First-principles data

r2SCAN+rVV10 predicts that BaSrAsCl (#160) has a mh* (ab plane) of 2.5 m₀ and a mh* along c of 5.7 m₀.

DFT-r2SCAN predicts that Sr2Sb2O7 (Imma) has a mh* along c of 1.3 m₀, a hole effective mass along b of 1.8 m₀ and a hole effective mass along the a axis of 6.4 m₀.

r2SCAN+U predicts that the indium uranium iodide InUI₆ (#148) has a mh* (ab plane) of 20 m₀ and a mh* along c of 8.1 m₀.

DFT-r2SCAN predicts that Y12Ge5S28 (P1) has an effective hole mass along a direction 2° from the a axis of 1.5 m₀, a hole mass mh at 10 degrees from [1−1−1] of 20 m₀ and a hole mass mh at 10 degrees from [01−1] of 42 m₀.

DFT-r2SCAN gives the copper scandium telluride Cu₃ScTe₃ (#148) a mh* (ab plane) of 0.31 m₀ and a mh* along c of 0.65 m₀.

r2SCAN+rVV10 gives C₁₁H₁₈Cl₂N₄OPdS (#2) a hole effective mass at 3° from the b axis of 29 m₀.

DFT-r2SCAN predicts that Ca2CuWO6 (P21/c) has a hole effective mass along b of 0.79 m₀ and a hole effective mass along the a axis of 0.86 m₀.

DFT-r2SCAN gives the potassium chromium selenide KCrSe₂ (#160) a mh* (ab plane) of 1.7 m₀.

DFT-r2SCAN predicts that CsSbF₆ (#166) has a mh* (ab plane) of 5.1 m₀ and a mh* along c of 12 m₀.

r2SCAN+rVV10 predicts that the thallium bismuth oxide Tl₃BiO₃ (#11) has a hole effective mass at 22 degrees from the direction perpendicular to the bc plane of 0.77 m₀, a hole effective mass along b of 1.5 m₀ and a hole mass mh at 18 degrees from [10−1] of 3.3 m₀.

r2SCAN+rVV10 predicts that C16H20N4O4 (P-1) has a hole mass mh at 17 degrees from [1−10] of 2.7 m₀, a hole mass mh at 21 degrees from [11−1] of 5.0 m₀ and a mh at 17° to the (001) plane normal of 14 m₀.

r2SCAN+rVV10 predicts that C₅H₈N₄O₄ (#9) has a hole effective mass along b of 2.1 m₀ and a mh* along c of 3.2 m₀.